First-principles data

crystal; symmetry; case; functional; remark; result
orthorhombic cesium silver arsenide (Cs2AgAs); Cmcm; -; DFT (PBEsol); doubtful; mean electron effective mass 0.37 electron masses
Li2HfCl6; -; Br substituting for Cl in a sheet, 1 in 24; HSE06 hybrid DFT; -; "lattice constant a 6.391 Å; height between the outermost atoms 3.022 Å; mean distance from the doped site to its 3 nearest neighbours 2.691 Å; change in area per atom 0.458 %"
monoclinic ordered Sn0.8Ge0.2S0.8Se0.2; Cm; -; HISS; doubtful: the k-points may have missed a band edge, or a crossing of bands; "theoretical widest gap near the Fermi level 0.204 eV; theoretical gap between filled and empty levels 0.204 eV"
Li4CaSb2; R-3m; (11-20) surface, 9.3 Å film; r2SCAN+rVV10; -; ionization potential 4.12 eV